Calculated properties

- P6$_{3}$mc zinc sulfide (10$\bar{1}$0) [4H polytype] contacted by Fm$\bar{3}$m thorium(100): r²SCAN+rVV10 with HSE06 band edges (remark: this method failed a lab check: a barrier's change between two metals on one substrate) electron barrier height 0.80 eV, hole barrier height 2.64 eV
- Y$_{5}$Si$_{3}$/silicon(111) Schottky junction, with segregated S: r²SCAN with HSE06 band edges (remark: this method failed its lab check) electron barrier height 0.29 eV, hole barrier height 0.83 eV
- I4/mcm pentavanadium trisilicide (110) on a P$\bar{3}$m1 magnesium antimonide (0001) substrate: r²SCAN+rVV10 (remark: this method failed a lab check: work of separation) work of separation 2.03 J m-2
- Im$\bar{3}$m chromium(110) on a Pm$\bar{3}$m rubidium germanium iodide (110) substrate: r²SCAN+rVV10 (remark: this method failed a lab check: work of separation) work of separation 1.57 J m-2